formula; space group; case; method; remark; result
Al2 Ga2 Mn1 Rh2; R-3m; (01-15) facet; the study of adsorption in HSE06 (starting from r2SCAN's structures); -; ΔE_H* (HSE06) -0.35 eV
Al2 Si4 W3; C2; (001) facet; the study of adsorption in HSE06 (starting from r2SCAN's structures); -; "ΔE_H* (HSE06) -0.68 eV; ΔE_N* (HSE06) -1.37 eV; difference in adsorption energies (H minus N) at the HSE06 level 0.70 eV"
chalcopyrite ZnSiP₂; I-42d; (110) facet, slab: large; the study of adsorption in HSE06 (starting from r2SCAN's structures); -; ΔE_H* (HSE06) -0.07 eV
Cl6 Ru1 Ti1; Fdd2; (110) facet; the study of adsorption in HSE06 (starting from r2SCAN's structures); -; "ΔE_H* (HSE06) -0.42 eV; CO adsorption energy (HSE06) -2.25 eV; atomic hydrogen adsorption energy minus CO adsorption energy with the HSE06 hybrid functional 1.83 eV"
MnP-type IrSi; -; (011) facet; the study of adsorption in HSE06 (starting from r2SCAN's structures); -; "ΔE_H* (HSE06) -0.61 eV; CO adsorption energy (HSE06) -1.41 eV; atomic hydrogen adsorption energy minus CO adsorption energy with the HSE06 hybrid functional 0.81 eV"
RbBaVSe4; Pnma; (001) surface, slab: large; the study of adsorption in HSE06 (starting from r2SCAN's structures); -; ΔE_H* (HSE06) 0.13 eV
NiAs-type IrSn; P63/mmc; (10-10) surface; the study of adsorption in HSE06 (starting from r2SCAN's structures); -; "ΔE_H* (HSE06) -0.83 eV; CO adsorption energy (HSE06) -1.99 eV; atomic hydrogen adsorption energy minus CO adsorption energy with the HSE06 hybrid functional 1.16 eV"
Al2 Si1 U1; P4/mmm; (001) facet; the study of adsorption in HSE06 (starting from r2SCAN's structures); -; ΔE_H* (HSE06) -0.08 eV
Ge1 Ni2; P4/nmm; (001) facet; the study of adsorption in HSE06 (starting from r2SCAN's structures); -; "ΔE_H* (HSE06) 0.31 eV; CO adsorption energy (HSE06) -1.44 eV; atomic hydrogen adsorption energy minus CO adsorption energy with the HSE06 hybrid functional 1.74 eV"
Sc4GeP3; Pm-3m; (100) surface; the study of adsorption in HSE06 (starting from r2SCAN's structures); -; ΔE_H* (HSE06) -0.51 eV
As1 Pt3 Se5; P31m; (0001) facet; the study of adsorption in HSE06 (starting from r2SCAN's structures); at this coverage; "ΔE_H* (HSE06) -0.12 eV; ΔE_S* (HSE06) 0.65 eV; difference in adsorption energies (H minus S) at the HSE06 level -0.77 eV"
Al2 As4 Si1 Zn1; Pmn2₁; (110) facet; the study of adsorption in HSE06 (starting from r2SCAN's structures); -; ΔE_H* (HSE06) 0.61 eV
Ga2 La1 Pd2; I4/mmm; (103) facet; the study of adsorption in HSE06 (starting from r2SCAN's structures); -; "ΔE_H* (HSE06) -0.61 eV; CO adsorption energy (HSE06) -0.94 eV; atomic hydrogen adsorption energy minus CO adsorption energy with the HSE06 hybrid functional 0.34 eV"
ScAu3Zn2; P-3m1; (0001) surface; the study of adsorption in HSE06 (starting from r2SCAN's structures); -; "ΔE_H* (HSE06) 0.05 eV; CO adsorption energy (HSE06) -0.54 eV; atomic hydrogen adsorption energy minus CO adsorption energy with the HSE06 hybrid functional 0.59 eV"
corundum-type V₂O₃; -; (01-12) facet; the study of adsorption in HSE06 (starting from r2SCAN's structures); -; ΔE_H* (HSE06) 0.17 eV
As4 Hf3 Nb1 Si4; C2/m; (001) facet; the study of adsorption in HSE06 (starting from r2SCAN's structures); -; "ΔE_H* (HSE06) -0.44 eV; OH adsorption energy (HSE06) 0.22 eV; atomic hydrogen adsorption energy minus OH adsorption energy with the HSE06 hybrid functional -0.66 eV"
m-Ni₄B₃; -; (11-1) facet; the study of adsorption in HSE06 (starting from r2SCAN's structures); -; "ΔE_H* (HSE06) -0.40 eV; CO adsorption energy (HSE06) -1.54 eV; atomic hydrogen adsorption energy minus CO adsorption energy with the HSE06 hybrid functional 1.13 eV"
Bi1 In2 Ni3; P6/mmm; (0001) facet; the study of adsorption in HSE06 (starting from r2SCAN's structures); -; "ΔE_H* (HSE06) -1.05 eV; ΔE_S* (HSE06) -1.74 eV"